Within LAK on r2SCAN geometries, an O atom (bonded to 1 In and 2 Ga; 3.92 Å from the defect) at interstitial H (charge -1; as a hydroxyl; nearest metals Zn at 2.4 Å, Zn at 2.4 Å, Ga at 2.5 Å, In at 2.9 Å and Ga at 2.9 Å) in InGaZnO<sub>4</sub> in a low-density amorphous state at 5.53 g/cm³ (remark: such values missed their lab check; a learned potential made the glass; metals trap two of the electrons, and in HSE06 such forms are almost never as stable as charge +1; includes a lasting rearrangement of the glass) is found to have a quadrupole coupling C_Q of ¹⁷O of 4.12 MHz.

Within r2SCAN, an O atom (bonded to 2 In and 2 Zn; 2.51 Å from the defect) at an O vacancy (charge +2; the missing O was bonded to 1 In, 1 Ga and 1 Zn; nearest metals Zn at 2.3 Å, Ga at 2.7 Å, In at 3.0 Å, In at 3.1 Å and Ga at 3.4 Å) in amorphous oxide with a metal composition of In:Ga:Zn = 2:1:2 (remark: such values missed their lab check; a learned potential made the glass; the sign means little, as η is near 1) is found to have a quadrupole coupling C_Q of ¹⁷O of 2.31 MHz and a field-gradient asymmetry η of 0.94.

An O atom (bonded to 2 In and 2 Zn; 2.92 Å from the defect) at interstitial H (charge +1; as a hydroxyl; nearest metals Zn at 2.3 Å, Zn at 2.4 Å, Zn at 2.8 Å, In at 2.9 Å and Zn at 2.9 Å) in amorphous oxide with a metal composition of In:Ga:Zn = 4:2:3 was studied in HSE06 on r2SCAN geometries (remark: such values missed their lab check; a learned potential made the glass; the sign means little, as η is near 1), where its quadrupole coupling C_Q of ¹⁷O equals -1.32 MHz.

An O atom (bonded to 3 In; 3.49 Å from the defect) at an O vacancy (charge 0; the missing O was bonded to 2 In and 2 Zn; nearest metals Zn at 1.6 Å, In at 1.9 Å, In at 2.2 Å, Zn at 2.4 Å and In at 3.5 Å) in amorphous In-Ga-Zn oxide (In:Ga:Zn = 2:1:1) was studied in HSE06 on r2SCAN geometries (remark: such values missed their lab check; a learned potential made the glass), where its quadrupole coupling C_Q of ¹⁷O equals 4.44 MHz.

An O atom (bonded to 1 In, 1 Ga and 2 Zn; 2.67 Å from the defect) at an O vacancy (charge 0; the missing O was bonded to 1 Ga and 3 Zn; nearest metals Zn at 1.4 Å, Ga at 1.6 Å, Zn at 2.0 Å, Zn at 2.0 Å and Ga at 3.1 Å) in amorphous oxide with a metal composition of In:Ga:Zn = 1:3:2 was studied in r2SCAN (remark: such values missed their lab check; a learned potential made the glass; the sign means little, as η is near 1), where its quadrupole coupling C_Q of ¹⁷O equals 3.22 MHz and its field-gradient asymmetry η equals 0.98.